Computed values

Ag5Hg4P8Cl5 (space group C2/m, no. 12) / DFT-r2SCAN / ρ_calc: 6.00 g/cm³ / energy relative to competing phases: -20 meV atom⁻¹ / energy of cohesion: 2.64 eV atom⁻¹
Co5Si3 (space group P63/mcm, no. 193) / DFT-r2SCAN / ρ_calc: 7.20 g/cm³ / energy relative to competing phases: 47 meV atom⁻¹ / energy of cohesion: 5.02 eV atom⁻¹ / DOS at EF: 0.59 per eV per atom
MnSn(PO4)2 (space group P21/m, no. 11) / r2SCAN+U / ρ_calc: 4.07 g/cm³ / energy relative to competing phases: 32 meV atom⁻¹
PdSe (space group P63/mmc, no. 194) / DFT-r2SCAN / ρ_calc: 8.37 g/cm³ / energy relative to competing phases: 90 meV atom⁻¹ / energy of cohesion: 3.61 eV atom⁻¹ / DOS at EF: 0.46 per eV per atom [measured: PdSe (P42/m): density = 7.8 g/cm³]
CsAsTeO6 (space group P312, no. 149) / DFT-r2SCAN / ρ_calc: 4.75 g/cm³ / energy relative to competing phases: -40 meV atom⁻¹ / energy of cohesion: 3.94 eV atom⁻¹
Sn2H3CPO3Cl2 (space group P-1, no. 2) / r2SCAN+rVV10 / ρ_calc: 3.51 g/cm³ / energy relative to competing phases: -16 meV atom⁻¹ / energy of cohesion: 4.26 eV atom⁻¹
2H-TaSe2 (space group P63/mmc) / rev-vdW-DF2 / ρ_calc: 8.44 g/cm³ / energy relative to competing phases: 5 meV atom⁻¹ / DOS at EF: 0.93 per eV per atom [measured: density = 8.66 g/cm³ (2H)]
Li2W2O7 (space group P-1, no. 2) / DFT-r2SCAN / ρ_calc: 6.02 g/cm³ / energy relative to competing phases: -4 meV atom⁻¹ / energy of cohesion: 5.91 eV atom⁻¹